Relaxed structures from a DFT study of the aqueous equilibrium [Au(C2H3N3)(H2O)3]³⁺ + C2H3N3 ⇌ [Au(C2H3N3)2(H2O)2]³⁺ + H2O; ligand, in any protonation state: 1,2,4-triazole

They can include metastable forms and fragments. Learned potentials proposed many of the starting structures.

A dissolved species (1 Au, 4 C, 10 H, 6 N and 2 O atoms, charge +3, singlet), relaxed in B3LYP-D4 in a continuum of water:
23
pbc="F F F"
Au -0.003 -0.082 0.048
C 1.48 1.899 -3.252
N 2.404 2.332 -2.378
C 2.132 1.798 -1.167
N 1.058 1.047 -1.287
N 0.665 1.119 -2.578
H 1.411 2.144 -4.313
H 2.704 1.958 -0.253
C -1.51 -2.05 3.216
N -2.428 -2.505 2.316
C -2.128 -1.963 1.126
N -1.061 -1.204 1.318
N -0.665 -1.249 2.617
H -1.496 -2.321 4.27
H -2.659 -2.119 0.19
O 1.254 0.343 1.637
O -1.12 -0.567 -1.483
H 3.186 2.961 -2.595
H -0.17 0.58 -2.868
H -3.204 -3.145 2.504
H 1.309 1.298 1.838
H 0.844 -0.101 2.426
H -1.999 -0.172 -1.333

A dissolved species (1 Au, 4 C, 10 H, 6 N and 2 O atoms, charge +3, singlet), relaxed in B3LYP-D4 in a continuum of water:
23
pbc="F F F"
Au -0.598 0.236 -1.094
C 0.711 -3.212 0.501
N -0.402 -3.075 1.281
C -1.009 -1.94 0.912
N -0.266 -1.427 -0.061
N 0.809 -2.205 -0.331
H 1.407 -4.046 0.574
H -1.924 -1.521 1.326
C 1.064 3.194 1.035
N 1.5 2.19 1.847
C 1.058 1.033 1.335
N 0.374 1.348 0.244
N 0.371 2.691 0.046
H 1.27 4.251 1.196
H 1.237 0.042 1.747
O -0.975 1.954 -2.128
O -1.664 -0.862 -2.451
H -0.579 1.952 -3.025
H -1.134 -1.559 -2.891
H -0.721 -3.713 2.015
H 2.065 2.289 2.696
H -0.548 2.69 -1.61
H -2.046 -0.311 -3.165

A dissolved species (1 Au, 4 C, 10 H, 6 N and 2 O atoms, charge +3, singlet), relaxed in B3LYP-D4 in a continuum of water:
23
pbc="F F F"
Au -0.003 0.026 0.049
C 0.764 3.552 -1.873
N 2.046 3.244 -1.608
C 2.078 2.067 -0.944
N 0.837 1.654 -0.802
N 0.036 2.577 -1.378
H 0.395 4.435 -2.395
H 2.971 1.553 -0.589
C -0.772 -3.506 1.958
N -2.055 -3.184 1.716
C -2.087 -2.002 1.061
N -0.844 -1.601 0.901
N -0.043 -2.535 1.457
H -0.404 -4.396 2.47
H -2.979 -1.475 0.726
O -1.738 0.868 -0.462
O 1.722 -0.752 0.678
H -2.208 0.261 -1.06
H 2.299 -0.889 -0.094
H 0.983 -2.355 1.415
H 2.863 3.809 -1.867
H -2.874 -3.743 1.984
H -0.989 2.391 -1.344

A dissolved species (1 Au, 4 C, 10 H, 6 N and 2 O atoms, charge +3, singlet), relaxed in B3LYP-D4 in a continuum of water:
23
pbc="F F F"
Au -1.307 0.099 -0.135
C 2.492 0.792 -1.786
N 1.743 1.365 -2.746
C 0.444 1.255 -2.392
N 0.386 0.625 -1.236
N 1.658 0.345 -0.875
H 3.579 0.712 -1.762
H -0.403 1.626 -2.966
C 1.363 -1.224 2.632
N 0.228 -1.418 3.356
C -0.807 -1.025 2.598
N -0.299 -0.605 1.449
N 1.052 -0.727 1.462
H 2.37 -1.45 2.981
H -1.858 -1.047 2.872
O -2.421 0.787 -1.71
O -2.939 -0.27 0.863
H -2.664 0.07 -2.331
H -3.416 -0.958 0.361
H 2.098 1.81 -3.6
H 1.798 -0.146 0.061
H 0.166 -1.795 4.306
H -3.263 1.18 -1.4

A dissolved species with 12 outer waters (1 Au, 4 C, 34 H, 6 N and 14 O atoms, charge +3, singlet), relaxed in B3LYP-D4 in a continuum of water:
59
pbc="F F F"
Au 0.091 -0.203 -0.01
C 0.768 -4.025 1.084
N -0.377 -3.867 1.802
C -0.803 -2.615 1.579
N 0.064 -2.052 0.75
N 1.054 -2.922 0.433
H 1.354 -4.941 1.059
H -1.691 -2.148 1.996
C 0.565 1.582 3.597
N 1.809 1.039 3.509
C 1.853 0.371 2.347
N 0.671 0.516 1.766
N -0.146 1.273 2.539
H 0.218 2.187 4.433
H 2.699 -0.189 1.953
O 0.271 1.656 -0.748
O -0.474 -0.998 -1.769
H 0.523 1.672 -1.737
H 0.295 -0.95 -2.456
H -0.847 -4.589 2.417
H 2.593 1.126 4.215
H -0.577 2.26 -0.629
H -1.32 -0.551 -2.152
O 0.883 1.738 -3.257
H 1.227 0.825 -3.428
H 1.61 2.348 -3.458
O -1.734 3.159 -0.532
H -1.433 4.074 -0.297
H -2.232 2.814 0.251
O 1.547 -0.878 -3.306
H 2.21 -1.219 -2.65
H 1.554 -1.49 -4.086
O -2.628 0.068 -2.605
H -2.426 0.988 -2.942
H -3.077 -0.405 -3.322
O -1.533 -5.767 3.356
H -1.618 -5.519 4.291
H -2.434 -6.001 3.079
O 3.094 -1.844 -1.3
H 2.448 -2.267 -0.689
H 3.51 -1.142 -0.775
O -1.871 2.531 -3.277
H -0.922 2.336 -3.414
H -1.914 2.873 -2.358
O -3.083 -0.451 0.187
H -3.048 -0.189 -0.752
H -3.046 0.389 0.691
O 1.571 -2.559 -5.445
H 1.57 -2.099 -6.3
H 0.793 -3.139 -5.48
O -0.887 5.664 0.113
H 0.074 5.764 0.029
H -1.256 6.348 -0.468
O -2.74 1.915 1.638
H -1.877 1.727 2.079
H -3.328 2.277 2.318
O 3.771 1.319 5.356
H 4.04 0.487 5.779
H 4.594 1.693 5

A dissolved species with 12 outer waters (1 Au, 4 C, 34 H, 6 N and 14 O atoms, charge +3, singlet), relaxed in B3LYP-D4 in a continuum of water:
59
pbc="F F F"
Au -1.048 0.007 -0.003
C 1.659 1.892 -2.511
N 1.776 2.717 -1.457
C 0.955 2.259 -0.494
N 0.346 1.174 -0.936
N 0.792 0.957 -2.195
H 2.183 1.975 -3.462
H 0.811 2.706 0.487
C -3.699 -2.799 1.199
N -4.033 -1.851 2.117
C -3.23 -0.801 1.892
N -2.447 -1.12 0.872
N -2.731 -2.368 0.425
H -4.172 -3.776 1.131
H -3.223 0.138 2.441
O -0.021 -0.067 1.761
O -2.154 -0.017 -1.63
H 2.407 3.588 -1.398
H 0.393 0.152 -2.8
H -4.776 -1.927 2.865
H 0.885 0.442 1.825
H 0.209 -1.036 1.976
H -2.228 0.93 -1.938
O 3.025 -0.837 -0.865
H 3.192 -1.117 0.065
H 3.888 -0.882 -1.301
O 2.25 1.013 2.02
H 2.785 0.187 2.041
H 2.328 1.415 2.919
O -2.249 2.53 -2.531
H -1.761 3.112 -1.928
H -1.702 2.496 -3.354
O 3.308 4.872 -1.272
H 3.106 5.545 -1.943
H 4.255 4.684 -1.381
O -5.954 -2.142 4.017
H -5.601 -2.138 4.921
H -6.638 -1.453 4.016
O 3.238 -1.541 1.794
H 2.41 -2.03 2.017
H 3.969 -2.037 2.191
O -0.429 -1.007 -3.432
H -0.644 -0.941 -4.375
H -1.254 -0.797 -2.921
O 1.288 -2.686 -1.956
H 1.909 -2.015 -1.581
H 0.694 -2.18 -2.546
O 2.457 2.115 4.527
H 2.764 3.036 4.535
H 1.607 2.137 4.994
O -0.819 2.288 -4.874
H -0.017 2.833 -4.901
H -0.494 1.376 -4.925
O -0.213 -3.756 0.032
H 0.313 -3.361 -0.712
H -1.109 -3.369 -0.043
O 0.699 -2.516 2.187
H 0.358 -3.049 1.405
H 0.387 -2.963 2.988
